Calculated properties

When amorphous Hf$_{0.65}$Al$_{0.35}$O$_{0.91}$N$_{0.61}$ is calculated with r²SCAN (remark: a learned potential made the glass), the ε$_{s}$ is 18.8.
We ran r²SCAN on amorphous La68Si17Hf15 oxynitride with 9% N (remark: a learned potential made the glass) and found that its ε$_{s}$ is 21.0.
We ran r²SCAN on amorphous Si75Y25 oxynitride with 7% N (remark: a learned potential made the glass) and found that its ε$_{s}$ is 7.59.
When amorphous Si$_{0.55}$Ca$_{0.18}$Mg$_{0.18}$B$_{0.09}$O$_{0.97}$N$_{0.42}$ is calculated with r²SCAN (remark: a learned potential made the glass), the ε$_{s}$ is 8.12.
When amorphous TiO$_{2}$-Al$_{2}$O$_{3}$ (molar ratio 75.8:24.2) is calculated with r²SCAN (remark: a learned potential made the glass), the ε$_{s}$ is 21.8.
When amorphous In$_{2}$O$_{3}$-ZrO$_{2}$-WO$_{3}$ (molar ratio 37:35.6:27.4) is calculated with r²SCAN (remark: a learned potential made the glass), the ε$_{s}$ is 18.3.
When amorphous B$_{2}$O$_{3}$-doped SiO$_{2}$ (7 mol% B$_{2}$O$_{3}$) is calculated with r²SCAN (remark: a learned potential made the glass), the ε$_{s}$ is 3.68.
We ran r²SCAN on amorphous Si$_{0.8}$Y$_{0.15}$La$_{0.05}$O$_{0.57}$N$_{0.89}$ (remark: a learned potential made the glass) and found that its ε$_{s}$ is 9.81.
We ran r²SCAN on amorphous HfO$_{2}$-SiO$_{2}$-La$_{2}$O$_{3}$ (molar ratio 61.5:28.6:9.9) (remark: a learned potential made the glass) and found that its ε$_{s}$ is 15.0.
We ran r²SCAN on amorphous In$_{2}$O$_{3}$-ZnO-SnO$_{2}$-Ga$_{2}$O$_{3}$ (molar ratio 29.9:41.7:19.4:9) (remark: a learned potential made the glass) and found that its ε$_{s}$ is 14.4.
We ran r²SCAN on amorphous Zr$_{0.35}$Hf$_{0.34}$Y$_{0.31}$O$_{0.76}$N$_{0.73}$ (remark: a learned potential made the glass) and found that its ε$_{s}$ is 25.5.
When amorphous Si$_{0.62}$Al$_{0.38}$O$_{0.61}$N$_{0.8}$ is calculated with r²SCAN (remark: a learned potential made the glass), the ε$_{s}$ is 8.40.